Calculated properties

| Compound | Symmetry | Case | experiment | Method | Remark | Result |
|---|---|---|---|---|---|---|
| MgNa2GeS4 | I-42m | - | - | GGA-PBEsol | - | θD from elastic constants 283.2 K |
| PdTl2S2 | Cmc21 | lattice fixed to that of K2PdS2 | - | PBE0 | - | theoretical min. direct gap 1.521 eV |
| La3B2C2N2 | C2/m | (100) biaxial strain, ε = +0.5% | - | WC | - | N(E) within ~0.2 eV of EF 0.228 states/eV per atom |
| Co2Au2TeO6 | C2/m | (010) biaxial strain, ε = +1.5% | - | GGA-PBEsol | - | cell volume per atom 13.7 Å³/atom |
| Mg7P3 | P63mc | - | - | r²SCAN | - | ρ 2.224 g/cm³; average nearest-neighbour interatomic distance 2.631 angstrom; a-axis lattice constant 8.933 angstrom; cell length c 5.683 angstrom; average Mg-site bond length (first coordination sphere) 2.654 angstrom |
| IrBa2O4 | I4/mmm | (001) biaxial strain, ε = -2% | - | rev-vdW-DF2 | - | N(E) within ~0.2 eV of EF 0.509 states/eV per atom; strain energy 12.33 meV per atom; avg. in-plane stress (+ = tension) -6.878 GPa |
| CuZnCa2O4 | Cmmm | - | - | GGA-PBEsol | - | N(E) within ~0.2 eV of EF 0.080 states/eV per atom |
| HgCu2SiS2TeSe | P1 | (001) biaxial strain, ε = -3% | - | GGA-PBEsol | - | strain energy 9.232 meV per atom; avg. in-plane stress (+ = tension) -2.287 GPa |
| Pb4Au3Ba2As | P-4m2 | - | - | r²SCAN | - | Voigt–Reuss–Hill shear modulus 11.24 GPa; Young's modulus E in the Hill approximation 31.40 GPa; second-order elastic constant C11 60.59 GPa; second-order elastic constant C12 47.61 GPa; second-order elastic constant C13 42.75 GPa; second-order elastic constant C33 67.94 GPa |
| MoCr5AlGa | Pmm2 | -1.2% biaxial strain in the (001) plane | - | GGA-PBEsol | - | N(E) within ~0.2 eV of EF 0.675 states/eV per atom; strain energy 5.677 meV per atom; avg. in-plane stress (+ = tension) -6.129 GPa |
| HfTlAg3S4 | P-43m | - | - | WC | - | harmonic average of the effective mass of holes over crystal directions 0.788 mₑ |
| H-type La2Si2O7 | - | -1.6% axial strain in the [010] direction | - | DD-RSH-CAM | - | theoretical min. direct gap 8.671 eV |
| BiAlPb2O6 | I4/m | - | - | B3PW91 | - | theoretical VBM–CBM gap 1.97 eV |
| ZnS | Cmcm | - | ZnS (phase not stated): electron mass 0.28 m_e (300 K) | mBEEF | - | electron effective mass m* 0.54 mₑ |
| SnVS3Se | Pm | - | - | r²SCAN+rVV10 | - | cell volume per atom 21.6 Å³/atom |
| SnIr6Ge | P4/nbm | - | - | SevenNet-l3i5 (machine-learned potential) | - | cell volume per atom 15.3 Å³/atom |
| Mg3PbSe2Te2 | Fmm2 | - | - | GGA-PBEsol | - | harmonic average of the effective mass of holes over crystal directions 0.783 mₑ |
| VHf2Si2Ge | Cmmm | - | - | PET-MAD-S 1.6 (machine-learned potential) | - | cell volume per atom 16.3 Å³/atom |
| WAg3 | Pm-3m | - | - | SevenNet-0 (machine-learned potential) | - | incompressibility 117 GPa |
| SnCd2GeAs4 | Aem2 | - | - | MS2 | doubtful: it includes the strain energy of another functional's geometry | enthalpy of formation -0.05 eV/atom |
| Zn5CdCuO7 | R3m | - | - | MACE-MPA-0 (machine-learned potential) | - | cell volume per atom 12.9 Å³/atom |
| CrAsS2 | C2/m | - | - | r²SCAN | - | N(E) within ~0.4 eV of EF 0.233 states/eV per atom; highest spin magnetic moment among all atomic sites 2.789 μ_B |
| NiY5Te4 | I4/m | - | - | HSE | - | enthalpy of formation -1.32 eV/atom |
| SiO2 | Ia-3d | - | SiO2 (amorphous, fused silica): band gap 9.0 eV (298 K) | HSE | - | theoretical VBM–CBM gap 7.42 eV |